First-principles data

r2SCAN predicts that Co4MgSc in F-43m has an interband ε2 at 3 eV of 12 and an interband ε2 at 5 eV of 6.7.